First-principles data

Within GGA-PBEsol, FeMoPBi (space group P3m1, no. 156) (applied [0001]–[1-100] shear of +3.38%) is found to have a N(EF) of 1.042 states/eV per atom, an average band velocity magnitude at EF of 2.174 10⁵ m/s, a spin polarization ratio near the Fermi energy of -48.04 %, a maximum spin magnetic moment on a single atom of 1.266 μB, a strain-induced change in total energy of 4.448 meV per atom and a tangential stress of 2.514 GPa.
La2BiInO6 (space group P-6m2) was studied in GGA-PBE, where its calculated density equals 6.773 g/cm3, its average nearest-neighbor distance ⟨dNN⟩ equals 2.267 Å, its cell parameter a equals 3.924 Å, its lattice parameter c equals 12.82 Å and its mean distance d_avg of the 2 nearest atoms from the In site equals 2.086 Å.
Within LDA, titanium tin niobium sulfide (TiSnNbS6) (space group P3m1, no. 156) (+2% axial strain in the [11-20] direction) is found to have an average DOS within approximately ±0.2 eV of the Fermi level of 0.317 states/eV per atom.
bismuth tantalum niobium oxide (Bi2TaNbO8) (space group Pm, no. 6) was studied in revTPSS, where its calculated band-gap energy equals 2.12 eV.
CuAlCr4S8 (space group F-43m) (+1% biaxial strain in the (111) plane) was studied in PET-OMat-S (machine-learned potential), where its cell volume per atom equals 17.8 Å³ per atom.
ilmenite-type ZnTiO3 (space group R-3) (+2.4% biaxial strain in the (11-20) plane) was studied in GGA-PBE, where its calculated band-gap energy equals 3.04 eV. As measured, unstrained ZnTiO3 (R-3) has a band gap of 3.06 eV.
Within MACE-MPA-0 (machine-learned potential), the Ru-Fe-Zn compound RuFeZn2 (space group P4/mmm, no. 123) (P = 6 GPa) is found to have a cell volume per atom of 12.9 Å³ per atom.
WMoS3Se (space group Cm) (+3% biaxial strain in the (100) plane) was studied in PET-OMat-S+D3(BJ) (machine-learned potential), where its strain-induced change in total energy equals 24.86 meV per atom and its mean in-plane stress σ∥ (positive = tensile) equals 7.059 GPa.